With transition-state theory on optB88-vdW//r²SCAN+rVV10, we obtain for benzenethiol adsorbed on clean (110) surface of tungsten (1.13 nm² supercell) (remark: not checked against measurements) a molecular desorption activation energy from the local Arrhenius slope at 250 °C of 2.99 eV, a log10(k_des/s⁻¹) for molecular desorption at 150 °C of -15.5, a log10(k_des/s⁻¹) for molecular desorption at 250 °C of -8.7, a log10(k_des/s⁻¹) for molecular desorption at 350 °C of -4.1 and a log10(k_des/s⁻¹) for molecular desorption at 450 °C of -0.8.
With transition-state theory on r²SCAN+rVV10, we obtain for WCl5 adsorbed on a full inhibitor layer of butanethiol (bound by BuSH → C4H9S* + ½ H2; 5.6 per nm²) on TiN(100) (clean surface) (1.78 nm² supercell) (remark: not checked against measurements; the reference layer relaxed to a lower form; with estimated vibrations) a molecular desorption activation energy from the local Arrhenius slope at 400 °C of 0.51 eV, a log10 A (s⁻¹), molecular desorption, 400 °C of 17.0, a log10(k_des/s⁻¹) for molecular desorption at 250 °C of 12.0 and a log10(k_des/s⁻¹) for molecular desorption at 400 °C of 13.1.
With transition-state theory on rev-vdW-DF2//r²SCAN+rVV10, we obtain for butanethiol adsorbed on bare Ru(10-10) (0.92 nm² cell) (remark: this method missed its lab check on desorption; its electronic state is in doubt; r2SCAN+rVV10's magnetism here may be an artefact) a molecular desorption activation energy from the local Arrhenius slope at 250 °C of 2.03 eV, a log10(k_des/s⁻¹) for molecular desorption at 150 °C of -5.8, a log10(k_des/s⁻¹) for molecular desorption at 250 °C of -1.2, a log10(k_des/s⁻¹) for molecular desorption at 350 °C of 1.9 and a log10(k_des/s⁻¹) for molecular desorption at 450 °C of 4.2.
With transition-state theory on optB88-vdW//r²SCAN+rVV10, we obtain for HCOOH adsorbed on OH-terminated amorphous SiO2 (4.1 OH nm⁻²) (1.45 nm² supercell) (remark: not checked against measurements; one patch of a glass that a learned potential made; the slab has a lower form) a molecular desorption activation energy from the local Arrhenius slope at 250 °C of 0.83 eV, a log10(k_des/s⁻¹) for molecular desorption at 150 °C of 7.4, a log10(k_des/s⁻¹) for molecular desorption at 250 °C of 9.3, a log10(k_des/s⁻¹) for molecular desorption at 350 °C of 10.6 and a log10(k_des/s⁻¹) for molecular desorption at 450 °C of 11.5.
With transition-state theory on optB88-vdW//r²SCAN+rVV10, we obtain for HfCl4 adsorbed on a full inhibitor layer of (dimethylamino)trimethylsilane (bound by SiMe3(NMe2) → SiC5H14N* + ½ H2; 2.0 per nm²), less one molecule per cell, on clean (0001) surface of cobalt (1.47 nm² supercell) (remark: not checked against measurements; with estimated vibrations) a molecular desorption activation energy from the local Arrhenius slope at 250 °C of 2.30 eV, a log10(k_des/s⁻¹) for molecular desorption at 150 °C of -10.0, a log10(k_des/s⁻¹) for molecular desorption at 250 °C of -4.7 and a log10(k_des/s⁻¹) for molecular desorption at 350 °C of -1.1.
Calculations on dichlorobis(cyclopentadienyl)hafnium adsorbed on amorphous Si3N4 with 4.3 NH2 and 4.3 NH per nm² (1.16 nm² cell) with transition-state theory on rev-vdW-DF2//r²SCAN+rVV10 (remark: not checked against measurements; one patch of a glass that a learned potential made; the reference surface relaxed to a lower form; the slab has a lower form) yield a molecular desorption activation energy from the local Arrhenius slope at 250 °C of 0.74 eV, a log10(k_des/s⁻¹) for molecular desorption at 150 °C of 9.0, a log10(k_des/s⁻¹) for molecular desorption at 250 °C of 10.7, a log10(k_des/s⁻¹) for molecular desorption at 350 °C of 11.8 and a log10(k_des/s⁻¹) for molecular desorption at 450 °C of 12.6.
With transition-state theory on r²SCAN+rVV10, we obtain for HfCl4 adsorbed on a full inhibitor layer of aniline (bound by aniline + OH* → C6H6N* + H2O; 4.2 per nm²), less one molecule per cell, on OH-terminated amorphous HfO2 (6.7 OH nm⁻²) (1.19 nm² supercell) (remark: not checked against measurements; it binds more strongly between the inhibitors; one patch of a glass that a learned potential made; rates may be too high at low temperature; with estimated vibrations) a molecular desorption activation energy from the local Arrhenius slope at 250 °C of 0.69 eV, a log10 A (s⁻¹), molecular desorption, 250 °C of 18.6, a log10(k_des/s⁻¹) for molecular desorption at 150 °C of 10.3, a log10(k_des/s⁻¹) for molecular desorption at 250 °C of 11.9 and a log10(k_des/s⁻¹) for molecular desorption at 350 °C of 13.0.
Calculations on butanethiol adsorbed on (0001)-oriented hexagonal La2O3 with a hydroxyl-terminated surface carrying 10.0 OH sites per nm² (1.20 nm² supercell) with transition-state theory on r²SCAN+rVV10 (remark: not checked against measurements; includes a rearrangement of the surface; the slab has a lower form; the surface has many forms, and lower ones may exist) yield a molecular desorption activation energy from the local Arrhenius slope at 250 °C of 0.74 eV, a log10 A (s⁻¹), molecular desorption, 250 °C of 17.6, a log10(k_des/s⁻¹) for molecular desorption at 150 °C of 8.7, a log10(k_des/s⁻¹) for molecular desorption at 250 °C of 10.5, a log10(k_des/s⁻¹) for molecular desorption at 350 °C of 11.6 and a log10(k_des/s⁻¹) for molecular desorption at 450 °C of 12.4.
With transition-state theory on optB88-vdW//r²SCAN+rVV10, we obtain for methoxo(methyl)bis(methylcyclopentadienyl)hafnium adsorbed on OH-terminated amorphous Ta2O5 (4.7 OH nm⁻²) (1.27 nm² supercell) (remark: not checked against measurements; one patch of a glass that a learned potential made; the adsorbed molecule has a nearly broken bond; the slab has a lower form) a molecular desorption activation energy from the local Arrhenius slope at 250 °C of 1.89 eV, a log10(k_des/s⁻¹) for molecular desorption at 150 °C of -0.8, a log10(k_des/s⁻¹) for molecular desorption at 250 °C of 3.5, a log10(k_des/s⁻¹) for molecular desorption at 350 °C of 6.5 and a log10(k_des/s⁻¹) for molecular desorption at 450 °C of 8.5.
With transition-state theory on r²SCAN+rVV10, we obtain for GaCl3 adsorbed on a full inhibitor layer of (dimethylamino)trimethylsilane (bound by SiMe3(NMe2) + H* → SiC3H9* + C2H7N; 2.7 per nm²) on OH-terminated amorphous Al2O3 (7.2 OH nm⁻²) (1.11 nm² supercell) (remark: not checked against measurements; one patch of a glass that a learned potential made; the slab has a lower form; with estimated vibrations) a molecular desorption activation energy from the local Arrhenius slope at 250 °C of 1.36 eV, a log10 A (s⁻¹), molecular desorption, 250 °C of 18.1, a log10(k_des/s⁻¹) for molecular desorption at 150 °C of 1.9, a log10(k_des/s⁻¹) for molecular desorption at 250 °C of 5.0 and a log10(k_des/s⁻¹) for molecular desorption at 350 °C of 7.1.
Calculations on bis(ethylcyclopentadienyl)ruthenium adsorbed on a full inhibitor layer of trimethoxy(propyl)silane (bound by Si(nPr)(OMe)3 → SiC5H13O2* + CH2O* + ½ H2; 2.0 per nm²) on clean (110) surface of molybdenum (1.54 nm² supercell) with transition-state theory on r²SCAN+rVV10 (remark: not checked against measurements; with estimated vibrations) yield a molecular desorption activation energy from the local Arrhenius slope at 250 °C of 0.67 eV, a log10 A (s⁻¹), molecular desorption, 250 °C of 18.2, a log10(k_des/s⁻¹) for molecular desorption at 150 °C of 10.2, a log10(k_des/s⁻¹) for molecular desorption at 250 °C of 11.8 and a log10(k_des/s⁻¹) for molecular desorption at 350 °C of 12.8.
With transition-state theory on rev-vdW-DF2//r²SCAN+rVV10, we obtain for tetrakis(dimethylamido)hafnium adsorbed on model ruthenium native oxide, disordered RuO2 on Ru(0001), OH density 3.8 per nm² (1.57 nm² supercell) (remark: not checked against measurements; a structure isn't fully relaxed; includes a change of the surface's moments; includes a rearrangement of the surface; its electronic state is in doubt; one patch of a glass that a learned potential made) a molecular desorption activation energy from the local Arrhenius slope at 250 °C of 2.85 eV, a log10(k_des/s⁻¹) for molecular desorption at 150 °C of -11.3, a log10(k_des/s⁻¹) for molecular desorption at 250 °C of -4.8, a log10(k_des/s⁻¹) for molecular desorption at 350 °C of -0.4 and a log10(k_des/s⁻¹) for molecular desorption at 450 °C of 2.8.
With transition-state theory on optB88-vdW//r²SCAN+rVV10, we obtain for MoO2Cl2 adsorbed on pristine Si–Co–Si trilayer-terminated CoSi2(111) (1.10 nm² supercell) (remark: not checked against measurements; the adsorbed molecule has a nearly broken bond) a molecular desorption activation energy from the local Arrhenius slope at 250 °C of 2.58 eV, a log10(k_des/s⁻¹) for molecular desorption at 150 °C of -11.9, a log10(k_des/s⁻¹) for molecular desorption at 250 °C of -6.0, a log10(k_des/s⁻¹) for molecular desorption at 350 °C of -2.0 and a log10(k_des/s⁻¹) for molecular desorption at 450 °C of 0.9.
Calculations on MoO2Cl2 adsorbed on a full inhibitor layer of bis(dimethylamino)dimethylsilane (bound by SiMe2(NMe2)2 + H* → SiC4H12N* + C2H7N; 2.0 per nm²), less one molecule per cell, on amorphous TiO2 with 4.1 OH per nm² (1.46 nm² cell) with transition-state theory on rev-vdW-DF2//r²SCAN+rVV10 (remark: not checked against measurements; one patch of a glass that a learned potential made; with estimated vibrations) yield a molecular desorption activation energy from the local Arrhenius slope at 400 °C of 0.82 eV, a log10(k_des/s⁻¹) for molecular desorption at 250 °C of 9.5, a log10(k_des/s⁻¹) for molecular desorption at 400 °C of 11.2 and a log10(k_des/s⁻¹) for molecular desorption at 550 °C of 12.3.
Calculations on MoCl5 adsorbed on a full inhibitor layer of butanethiol (bound by BuSH + OH* → C4H9S* + H2O; 4.1 per nm²), less one molecule per cell, on amorphous MoO3 with 4.1 OH per nm² (a model of molybdenum's native oxide) (1.46 nm² cell) with transition-state theory on optB88-vdW//r²SCAN+rVV10 (remark: not checked against measurements; one patch of a glass that a learned potential made; with estimated vibrations) yield a molecular desorption activation energy from the local Arrhenius slope at 400 °C of 1.03 eV, a log10(k_des/s⁻¹) for molecular desorption at 250 °C of 7.9, a log10(k_des/s⁻¹) for molecular desorption at 400 °C of 10.1 and a log10(k_des/s⁻¹) for molecular desorption at 550 °C of 11.5.